DFT results

We ran DFT (r2SCAN) on RuPd4Pt5 [P4/mmm, tetragonal] and found that its largest spin magnetic moment in an atom-centered sphere is 0.30 μB. We ran DFT (r2SCAN) on BaZrNb2O8 [P-3m1, trigonal] and found that its calculated lowest direct bandgap is 4.64 eV. When (AsCl3)3(Cl2) [Cm, monoclinic] is calculated with r2SCAN+rVV10, the E_form is -0.76 eV per atom. When SrGaO(BO3) [Pbam, orthorhombic] is calculated with DFT (r2SCAN), the mean atoms-in-molecules (AIM) charge on Sr is 1.67 e, the mean atoms-in-molecules (AIM) charge on Ga is 1.94 e, the mean atoms-in-molecules (AIM) charge on B is 2.41 e and the mean atoms-in-molecules (AIM) charge on O is -1.51 e.